Relaxed structures from a DFT study of an ordered monolayer of the carboxylic acid C11H5F17O2 (R-COOH → RCOO* + ½ H2, R = 1H,1H,2H,2H-perfluorodecyl) on bare Ag(111)

They can include metastable forms, forms that only their symmetry keeps from distorting, and reference structures, such as a clean host or a free molecule. Many lattices were held, and may come from another functional. Learned potentials proposed many of the starting structures, and made any amorphous part.

A slab (16 Ag, 11 C, 17 F, 4 H and 2 O atoms), relaxed in rev-vdW-DF2 with the first 8 atoms held:
50
Lattice="2.8826 4.9927 0 -2.8826 4.9927 0 0 0 42" pbc="T T F"
Ag 0 1.664 1
Ag -1.441 4.161 1
Ag 1.441 4.161 1
Ag 0 6.657 1
Ag 0 3.329 3.354
Ag -1.441 5.825 3.354
Ag 1.441 5.825 3.354
Ag 0 8.321 3.354
Ag -2.882 4.99 5.678
Ag 0.009 5.003 5.693
Ag -1.429 7.494 5.723
Ag 1.437 7.478 5.688
Ag 0.025 1.669 8.001
Ag -1.422 4.139 7.985
Ag 1.435 4.156 8.056
Ag -0.014 6.653 8.075
O 2.217 5.332 9.952
O 0.348 6.566 10.325
C 1.455 6.07 10.689
H -1.981 5.233 11.928
H -0.426 2.426 11.96
C 1.969 6.43 12.07
C 0.08 0.421 12.639
H 1.109 6.578 12.738
H 2.46 4.453 12.834
F -1.396 7.025 13.681
F -0.27 4.571 13.924
C -2.213 5.931 13.935
C -1.364 4.87 14.708
F -0.334 1.374 14.772
F -2.127 3.742 14.823
F -0.092 6.403 16.003
C -0.869 5.29 16.137
F 1.059 3.882 16.18
C -0.051 4.195 16.914
F -1.966 5.599 16.89
F -0.834 3.088 17.038
F 1.223 5.722 18.237
C 0.411 4.634 18.355
F -0.582 8.167 18.448
F -0.695 4.978 19.079
C 1.186 3.526 19.157
F 0.38 2.435 19.289
F 2.479 5.029 20.498
C 1.64 3.959 20.594
F 0.633 7.449 20.771
F 0.544 4.313 21.328
C -0.487 7.851 21.411
F -1.277 6.78 21.634
F -0.133 8.383 22.605

A slab (16 Ag, 11 C, 17 F, 4 H and 2 O atoms), relaxed in rev-vdW-DF2 with the first 8 atoms held:
50
Lattice="-5.7651 0 0 0 -4.9927 0 0 0 42" pbc="T T F"
Ag -2.882 -3.328 1
Ag 0 -3.328 1
Ag -4.324 -0.832 1
Ag -1.441 -0.832 1
Ag -4.324 -4.161 3.354
Ag -1.441 -4.161 3.354
Ag -2.883 -1.664 3.354
Ag 0 -1.664 3.354
Ag -2.88 -4.97 5.727
Ag -0.018 -4.981 5.724
Ag -4.328 -2.497 5.726
Ag -1.439 -2.486 5.714
Ag -4.332 -0.822 8.024
Ag -1.442 -0.815 8.046
Ag -5.734 -3.345 8.077
Ag -2.87 -3.339 8.081
O -2.166 -2.098 10.007
O -0.201 -3.191 10.327
C -1.176 -2.491 10.732
H -2.905 -0.749 12.094
C -1.138 -2.03 12.177
H -0.405 -1.203 12.213
H -3.221 -2.388 12.707
C -2.493 -1.562 12.714
H -0.721 -2.842 12.791
F -4.152 -4.535 14.112
C -2.337 -1.066 14.137
F -1.484 -4.963 14.163
F -4.572 -1.658 14.643
C -3.68 -0.633 14.807
F -1.762 -2.047 14.913
C -3.594 -0.278 16.335
F -5.408 -3.718 16.369
F -2.693 -4.255 16.475
F -0.084 -0.853 16.841
C -4.949 -4.834 17.005
F -3.138 -1.38 16.997
C -4.834 -4.525 18.546
F -0.89 -2.979 18.617
F -3.937 -3.51 18.717
F -1.327 -0.12 19.071
C -0.421 -4.103 19.231
F -4.372 -0.648 19.18
C -0.31 -3.806 20.768
F -2.176 -2.283 20.895
F -5.193 -2.786 20.969
F -5.625 -4.919 21.417
F -2.561 -4.391 21.397
C -1.654 -3.392 21.458
F -1.392 -3.13 22.761

A slab (16 Ag, 11 C, 17 F, 4 H and 2 O atoms), relaxed in rev-vdW-DF2 with the first 8 atoms held:
50
Lattice="-5.7651 0 0 0 -4.9927 0 0 0 42" pbc="T T F"
Ag -2.882 -3.328 1
Ag 0 -3.328 1
Ag -4.324 -0.832 1
Ag -1.441 -0.832 1
Ag -4.324 -4.161 3.354
Ag -1.441 -4.161 3.354
Ag -2.883 -1.664 3.354
Ag 0 -1.664 3.354
Ag -0.005 -4.965 5.743
Ag -4.335 -2.478 5.711
Ag -1.436 -2.481 5.715
Ag -2.895 -0.01 5.726
Ag -2.88 -3.327 8.012
Ag -1.471 -0.815 8.041
Ag -5.762 -3.317 8.095
Ag -4.324 -0.82 8.087
O -5.097 -2.091 10.103
O -1.262 -0.903 10.254
C -0.24 -1.46 10.759
C -0.053 -1.336 12.265
H -1.732 -4.964 12.428
H -4.987 -0.623 12.419
H -5.475 -2.302 12.668
H -2.101 -1.632 12.932
C -1.328 -0.848 12.956
F -2.838 -3.863 14.443
C -1.086 -0.46 14.398
F -0.176 -4.408 14.461
F -3.334 -0.983 14.925
C -2.401 -4.988 15.106
F -0.546 -1.512 15.101
C -2.3 -4.667 16.638
F -4.108 -3.107 16.681
F -1.389 -3.664 16.797
F -4.56 -0.241 17.148
C -3.653 -4.227 17.313
F -1.852 -0.795 17.274
C -3.538 -3.918 18.853
F -5.355 -2.367 18.914
F -2.64 -2.904 19.024
F -0.036 -4.498 19.369
C -4.892 -3.492 19.532
F -3.076 -0.041 19.487
C -4.787 -3.193 21.068
F -0.885 -1.665 21.179
F -3.9 -2.178 21.272
F -4.345 -4.308 21.719
F -1.277 -3.768 21.69
C -0.368 -2.772 21.751
F -0.112 -2.505 23.054

A slab (20 Ag, 11 C, 17 F, 4 H and 2 O atoms), relaxed in rev-vdW-DF2 with the first 10 atoms held:
54
Lattice="-7.2064 2.4964 0 0 -4.9927 0 0 0 42" pbc="T T F"
Ag -2.882 -3.328 1
Ag 0 -3.328 1
Ag -4.324 -0.832 1
Ag -1.441 -0.832 1
Ag -5.765 1.664 1
Ag -1.441 -4.161 3.354
Ag -5.765 -1.664 3.354
Ag -2.883 -1.664 3.354
Ag 0 -1.664 3.354
Ag -4.324 0.832 3.354
Ag -4.32 -2.538 5.705
Ag -1.459 -2.526 5.717
Ag -5.779 -0.031 5.689
Ag -2.879 -0.029 5.745
Ag -0.022 -0.035 5.719
Ag -7.194 -0.892 8.035
Ag -5.78 1.626 8.043
Ag -2.942 -3.371 8.094
Ag -4.368 -0.877 8.053
Ag -1.485 -0.872 8.105
O -0.744 -2.038 10.022
O -2.545 -3.39 10.324
C -1.466 -2.855 10.714
H -6.093 -1.075 11.503
C -0.963 -3.221 12.1
H -6.401 0.552 12.154
H -1.253 -4.264 12.297
C -6.661 -0.511 12.264
H -1.519 -2.602 12.825
F -3.96 -1.607 13.158
C -6.212 -0.989 13.626
F -4.375 0.531 13.571
F -6.453 -2.349 13.751
C -4.7 -0.747 13.936
F -6.935 -0.36 14.62
F -2.093 -0.195 14.947
F -2.424 -2.36 15.311
C -4.317 -0.937 15.445
C -2.778 -1.103 15.708
F -4.939 -2.052 15.919
F -4.771 0.149 16.135
F -0.089 -0.479 16.804
C -2.385 -0.903 17.218
F -0.669 -2.576 17.256
F -2.583 0.409 17.537
C -0.9 -1.268 17.567
F -3.217 -1.674 17.977
F -5.402 -3.048 18.746
C -0.52 -1.079 19.076
F -5.901 -0.162 19.117
C -6.227 1.115 19.415
F -0.765 0.207 19.458
F -1.284 -1.918 19.834
F -6.05 1.305 20.743

A slab (20 Ag, 11 C, 17 F, 4 H and 2 O atoms), relaxed in rev-vdW-DF2 with the first 10 atoms held:
54
Lattice="-7.2064 2.4964 0 0 -4.9927 0 0 0 42" pbc="T T F"
Ag -2.882 -3.328 1
Ag 0 -3.328 1
Ag -4.324 -0.832 1
Ag -1.441 -0.832 1
Ag -5.765 1.664 1
Ag -1.441 -4.161 3.354
Ag -5.765 -1.664 3.354
Ag -2.883 -1.664 3.354
Ag 0 -1.664 3.354
Ag -4.324 0.832 3.354
Ag -4.321 -2.532 5.723
Ag -1.461 -2.509 5.74
Ag -5.76 -0.029 5.684
Ag -2.873 -0.026 5.736
Ag -0.016 -0.043 5.697
Ag -7.163 -0.862 7.971
Ag -2.938 -3.367 8.097
Ag -4.349 -0.872 8.075
Ag -1.467 -0.871 8.143
Ag -5.776 1.613 8.063
O -0.714 0.094 10.129
O -2.241 -3.213 10.229
C -1.157 -3.779 10.576
H -6.74 0.009 10.762
C -0.23 -2.972 11.478
F -4.383 -1.32 11.735
H -0.798 -2.154 11.936
H -6.572 -2.344 12.206
C -6.65 -1.289 12.509
F -5.163 0.598 12.517
C -5.229 -0.774 12.685
H -7.165 -1.255 13.481
F -2.443 -1.857 13.702
F -2.754 0.332 13.788
C -4.662 -1.092 14.1
C -3.133 -0.86 14.335
F -4.927 -2.406 14.376
F -5.354 -0.315 14.998
F -0.492 -0.303 15.371
F -0.97 -2.43 15.804
C -2.753 -0.849 15.868
C -1.239 -1.138 16.156
F -3.075 0.378 16.371
F -3.488 -1.796 16.516
F -5.73 1.958 17.169
C -0.82 -0.951 17.661
F -6.303 -0.119 17.702
F -1.03 0.348 18.022
C -6.53 1.198 17.969
F -1.615 -1.755 18.428
C -6.078 1.446 19.448
F -4.788 1.054 19.562
F -6.16 -2.24 19.778
F -6.828 0.728 20.312

A slab (20 Ag, 11 C, 17 F, 4 H and 2 O atoms), relaxed in rev-vdW-DF2 with the first 10 atoms held:
54
Lattice="-7.2064 2.4964 0 0 -4.9927 0 0 0 42" pbc="T T F"
Ag -2.882 -3.328 1
Ag 0 -3.328 1
Ag -4.324 -0.832 1
Ag -1.441 -0.832 1
Ag -5.765 1.664 1
Ag -1.441 -4.161 3.354
Ag -5.765 -1.664 3.354
Ag -2.883 -1.664 3.354
Ag 0 -1.664 3.354
Ag -4.324 0.832 3.354
Ag -4.335 -2.524 5.743
Ag -1.454 -2.54 5.7
Ag -5.762 -0.023 5.718
Ag -2.888 -0.034 5.696
Ag -7.194 2.454 5.716
Ag -0.011 -3.374 8.048
Ag -1.43 -0.896 8.034
Ag -2.844 -3.36 8.055
Ag -4.335 -0.881 8.067
Ag -5.797 1.639 8.124
O -3.578 0.317 9.973
O -5.419 1.581 10.38
C -4.376 0.973 10.752
H -1.912 0.659 11.705
C -4.005 0.98 12.225
H -2.266 -2.687 12.3
C -2.504 -3.755 12.432
H -4.27 -0.021 12.614
H -4.623 -3.279 12.758
F -7.029 -2.299 13.388
C -2.079 -4.179 13.819
F -0.247 -2.653 13.752
F -2.315 -0.543 13.977
C -0.572 -3.926 14.143
F -2.825 -3.526 14.779
F -5.172 -0.895 15.197
F -5.555 -3.057 15.539
C -0.207 -4.083 15.663
C -5.883 -1.796 15.943
F -0.872 -0.167 16.165
F -0.633 -2.961 16.313
F -3.194 -1.196 17.06
F -3.778 -3.301 17.461
C -5.495 -1.625 17.459
C -4.009 -2.001 17.802
F -5.693 -0.322 17.808
F -6.328 -2.413 18.199
F -1.292 -1.374 18.986
C -3.631 -1.845 19.315
F -1.842 -3.465 19.371
C -2.139 -2.179 19.659
F -3.858 -0.561 19.715
F -4.413 -2.683 20.056
F -1.961 -1.983 20.986

A slab (24 Ag, 11 C, 17 F, 4 H and 2 O atoms), relaxed in rev-vdW-DF2 with the first 12 atoms held:
58
Lattice="-8.6477 0 0 0 -4.9927 0 0 0 42" pbc="T T F"
Ag -5.765 -3.328 1
Ag -2.882 -3.328 1
Ag 0 -3.328 1
Ag -7.206 -0.832 1
Ag -4.324 -0.832 1
Ag -1.441 -0.832 1
Ag -7.206 -4.161 3.354
Ag -4.324 -4.161 3.354
Ag -1.441 -4.161 3.354
Ag -5.765 -1.664 3.354
Ag -2.883 -1.664 3.354
Ag 0 -1.664 3.354
Ag -7.197 -2.496 5.729
Ag -4.342 -2.505 5.725
Ag -1.442 -2.495 5.693
Ag -8.632 -0.011 5.729
Ag -2.892 -0.002 5.699
Ag -5.78 -0.001 5.767
Ag -0.036 -3.343 8.016
Ag -1.46 -0.834 8.041
Ag -5.717 -3.329 8.095
Ag -2.867 -3.338 8.057
Ag -7.19 -0.838 8.121
Ag -4.289 -0.838 8.073
O -7.845 -1.833 10.124
O -6.184 -3.379 10.305
H -0.571 -4.632 10.739
C -7.24 -2.807 10.709
H -1.245 -3.017 11.118
F -2.714 -0.78 11.136
C -0.668 -3.862 11.526
F -3.485 -3.747 11.615
C -7.925 -3.377 11.949
C -2.903 -4.856 12.159
H -7.323 -4.207 12.337
F -4.919 -1.045 12.272
C -1.469 -4.481 12.65
H -8.013 -2.592 12.714
C -3.948 -0.56 13.109
F -0.864 -0.643 13.115
F -5.261 -3.629 13.61
F -1.566 -3.627 13.724
F -3.326 -1.606 13.723
F -6.659 -1.035 14.141
C -4.663 -4.697 14.213
C -5.763 -0.497 15.021
F -3.732 -4.254 15.102
F -7.237 -3.64 15.374
F -5.141 -1.501 15.702
F -8.549 -1.005 15.985
C -6.583 -4.631 16.052
F -5.716 -4.073 16.944
C -7.661 -0.447 16.855
F -0.559 -3.638 17.268
F -7.04 -1.436 17.564
C -8.498 -4.607 17.884
F -0.714 -0.457 18.496
F -7.705 -4.049 18.823

A slab (24 Ag, 11 C, 17 F, 4 H and 2 O atoms), relaxed in rev-vdW-DF2 with the first 12 atoms held:
58
Lattice="-1.4413 7.4891 0 -5.7651 0 0 0 0 42" pbc="T T F"
Ag -5.765 1.664 1
Ag -2.882 1.664 1
Ag -4.324 4.161 1
Ag -1.441 4.161 1
Ag -5.765 6.657 1
Ag -2.882 6.657 1
Ag -4.324 0.832 3.354
Ag -1.441 0.832 3.354
Ag -5.765 3.329 3.354
Ag -2.883 3.329 3.354
Ag -4.324 5.825 3.354
Ag -1.441 5.825 3.354
Ag -2.862 0.035 5.698
Ag -5.746 0.059 5.732
Ag -4.308 2.521 5.707
Ag -1.415 2.539 5.738
Ag -5.751 5.022 5.705
Ag -2.843 5.025 5.71
Ag -4.262 4.212 7.978
Ag -5.735 6.692 8.048
Ag -5.761 1.67 8.128
Ag -2.857 1.666 8.058
Ag -1.438 4.2 8.091
Ag -2.865 6.702 8.072
O -4.968 2.822 9.98
O -0.853 4.351 10.309
C -5.488 3.842 10.575
H -4.877 6.504 10.828
H -3.56 4.304 11.361
C -4.611 4.488 11.636
C -4.889 5.986 11.805
F -2.913 1.32 11.891
F -2.585 6.567 12.04
H -5.877 6.162 12.256
H -4.783 3.956 12.584
C -3.823 6.618 12.672
F -0.554 1.701 12.814
C -2.651 0.616 13.041
F -2.27 3.561 13.704
F -3.781 0.642 13.81
C -1.456 1.337 13.777
F -3.699 5.921 13.857
F -0.849 0.469 14.64
C -1.844 2.614 14.597
F -5.284 3.203 14.745
F -6.347 5.534 14.925
F -2.85 2.316 15.464
C -0.68 3.211 15.462
C -0.945 4.688 15.935
F -2.271 4.86 16.187
F -0.523 2.418 16.561
F -4.88 7.13 16.591
F -4.67 4.519 17.187
C -5.92 5.064 17.237
F -6.947 7.225 17.347
C -5.754 6.599 17.472
F -6.586 4.549 18.309
F -5.281 6.803 18.721
